zirconium tin sulfide Zr2SnS6 in P-3m1, #164 / rev-vdW-DF2 / average volume per atom: 22.6 Å³/atom
Mg4PdZn2 intermetallic in R-3m, #166 / hybrid DFT (HSE06) / incompressibility: 52 GPa
SnPbK2GeS4 in Cm, #8 / DFT (r2SCAN) / median photon energy of the optical transitions: 4.382 eV
iron cobalt platinum nitride FeCo2PtN in P4/mmm, #123, (001) in-plane biaxial strain of +1% / TPSS / magnetic moment per atom: 1.26 μB per atom
Co2CuIn2 intermetallic in I4/mmm, #139, uniaxially strained by +2.4% along [100], zero transverse strain / DFT (r2SCAN) / density of states N(E) averaged over approximately EF ± 0.2 eV: 0.633 states/eV per atom / electron spin polarization in an energy window around EF: -66.59 % / largest atomic spin magnetic moment: 1.793 μB
cesium indium vanadium chloride CsInVCl6 in P312, #149, UUDD spin arrangement / DFT (r2SCAN) / magnetic moment per atom: 0.00 μB per atom
C10H24N2NiO6 in C2, #5, at 3 GPa / vdW-DF-cx / theoretical VBM–CBM gap: 1.42 eV
In6GaBi intermetallic in P4/mmm, #123 / DFT-PBEsol / average volume per atom: 25.5 Å³/atom
Ni2PtPdZr4Si4 in Pm, #6 / DFT (r2SCAN) / hole effective mass (harmonic mean over directions): 0.769 m₀
strontium lead selenide Sr5PbSe6 in P-31m, #162, in the unit cell of Sr5PbTe6 / DFT-PBEsol / incompressibility: 18 GPa
Y2FeAu in P4/mmm, +1.5% biaxial strain in the (001) plane, other dimensions held / hybrid DFT (HSE06) / density of states N(E) averaged over approximately EF ± 0.2 eV: 0.432 states/eV per atom / electron spin polarization in an energy window around EF: 22.64 % / largest atomic spin magnetic moment: 2.779 μB
LiNbO3-type ZnGeO3 in R3c / DFT-PBEsol / median photon energy of the optical transitions: 8.947 eV